Formula  Space group  Method  Shear modulus [GPa]  E [GPa]  Poisson ratio (ν)  Density ρ [g/cm3]  Bulk modulus of elasticity [GPa]  Universal anisotropy index A^U
C₁₄H₁₅O₂₂S₄Sc₃  P-1  r2SCAN+rVV10  18.2  45.5  0.25  2.18  29.1  2.2